Calculated properties

SrCuScSeS2 (space group Cmcm) / DFT-r2SCAN / electron effective mass along the a axis: 0.47 m_e / effective electron mass in the c direction: 1.6 m_e / electron effective mass along the b axis: 1.8 m_e
SrCuScTe3 (space group Cmcm) / r2SCAN+rVV10 / electron effective mass along the a axis: 0.34 m_e / electron effective mass along the b axis: 1.1 m_e / effective electron mass in the c direction: 1.3 m_e
B2 K1 O6 Ta1 (space group #31) / DFT-r2SCAN / electron effective mass along the b axis: 0.65 m_e / effective electron mass in the c direction: 1.9 m_e / electron effective mass along the a axis: 3.2 m_e
ScGeNbO6 (space group P42nm) / DFT-r2SCAN / electron mass m* in the basal (ab) plane: 3.2 m_e / effective electron mass in the c direction: 0.67 m_e
Fe4Ta2O9 (space group Cc) / r2SCAN+U / m<sub>e</sub>* (6° from [10−1]): 2.9 m_e / conduction-band effective mass 27° off the bc-plane normal: 5.5 m_e / electron effective mass along the b axis: 6.3 m_e
Rb3K2AuP2 (space group R-3m) / r2SCAN+rVV10 / electron mass m* in the basal (ab) plane: 0.30 m_e / effective electron mass in the c direction: 0.25 m_e
KOsO4 (space group I41/a) / DFT-r2SCAN / electron mass m* in the basal (ab) plane: 3.9 m_e
C<sub>6</sub>H<sub>5</sub>AlO<sub>6</sub>P<sub>2</sub> (space group #14) / r2SCAN+rVV10 / electron effective mass along the b axis: 5.0 m_e / effective electron mass at 8° to the ab-plane normal: 5.5 m_e / effective electron mass at 8° to the a direction: 14 m_e
Cs4 Np1 O5 (space group #87) / r2SCAN+rVV10 / electron mass m* in the basal (ab) plane: 1.1 m_e / effective electron mass in the c direction: 0.73 m_e
B5 Be6 Fr1 Na2 O15 (space group #5) / DFT-r2SCAN / electron effective mass along the b axis: 0.48 m_e / effective electron mass at 5° to the ab-plane normal: 0.56 m_e / effective electron mass at 5° to the a direction: 0.58 m_e
Pb1 Te1 (space group #194) / r2SCAN+rVV10 / electron mass m* in the basal (ab) plane: 0.97 m_e / effective electron mass in the c direction: 1.1 m_e [observed: Pb1 Te1 (Fm-3m): electron mass 0.22 m_e (mean value); Pb1 Te1 (halite, Fm-3m): electron mass 0.21 m_e (density-of-states)]
K1 O8 Sc1 W2 (space group #15) / DFT-r2SCAN / m<sub>e</sub>* (2° from [10−1]): 1.3 m_e / effective electron mass at 22° to the ab-plane normal: 3.3 m_e / electron effective mass along the b axis: 18 m_e
Ba5 Br2 O9 Ru2 (space group #194) / DFT-r2SCAN / electron mass m* in the basal (ab) plane: 2.6 m_e
Ga4 Mg1 S7 (space group #31) / DFT-r2SCAN / electron effective mass along the a axis: 0.23 m_e / effective electron mass in the c direction: 0.39 m_e / electron effective mass along the b axis: 0.43 m_e
Ag1 Eu1 F6 Rb2 (space group #2) / DFT-r2SCAN / m<sub>e</sub>* (11° from [101]): 8.0 m_e / m<sub>e</sub>* (22° from [11−1]): 10 m_e / m<sub>e</sub>* (13° from [1−1−1]): 12 m_e
C<sub>4</sub>H<sub>9</sub>NO<sub>2</sub> (space group #15) / r2SCAN+rVV10 / effective electron mass at 5° to the ab-plane normal: 4.8 m_e / electron effective mass along the b axis: 6.7 m_e / effective electron mass at 5° to the a direction: 16 m_e
Ba1 F8 Na2 Th1 (space group #5) / DFT-r2SCAN / m<sub>e</sub>* (6° from [10−1]): 0.66 m_e / electron effective mass along the b axis: 0.77 m_e / m<sub>e</sub>* (15° from [101]): 0.83 m_e
Li3 Se6 Sr2 U1 (space group #12) / r2SCAN+rVV10 / electron effective mass along the a axis: 4.8 m_e / electron effective mass along the b axis: 6.8 m_e
B2 Ba1 S6 Te2 (space group #2) / r2SCAN+rVV10 / effective electron mass at 12° to the a direction: 0.85 m_e / effective mass of electrons at an angle of 2° to the crystallographic c axis: 1.6 m_e / electron effective mass at 3° from the normal to the ac plane: 7.9 m_e
F3 In1 (space group #63) / DFT-r2SCAN / effective electron mass in the c direction: 0.52 m_e / electron effective mass along the a axis: 0.53 m_e / electron effective mass along the b axis: 0.55 m_e
Mn1 Na5 O4 (space group #31) / r2SCAN+U / electron effective mass along the a axis: 5.2 m_e / effective electron mass in the c direction: 14 m_e / electron effective mass along the b axis: 26 m_e
Cl2 I4 Pt1 Rb2 (space group #12) / r2SCAN+rVV10 / electron effective mass along the b axis: 0.38 m_e / effective electron mass in the c direction: 0.46 m_e / effective electron mass along a*: 1.3 m_e
Ag1 Al1 S2 (space group #33) / DFT-r2SCAN / effective electron mass in the c direction: 0.23 m_e / electron effective mass along the b axis: 0.26 m_e / electron effective mass along the a axis: 0.27 m_e
Bi2 Ca2 Se1 Sr2 (space group #139) / r2SCAN+rVV10 / electron mass m* in the basal (ab) plane: 0.14 m_e / effective electron mass in the c direction: 0.18 m_e